Calculated properties

Si: the Si(001) surface with 1 N, 3 P and 2 H added, and 3 Si removed, structure 191d8d was studied in PBEsol, where its energy from the start equals 0.62 eV.